First-principles data

m-HfO$_{2}$, nearest-neighbor Sc$_{Hf}$–S$_{O}$ pair, charge state +3, 3-fold coordinated O site, C1 symmetry by r2SCAN meta-GGA -> mean S–O distance (defect S to 2 O neighbours) 1.646 Å, total spin magnetic moment 0 μ_B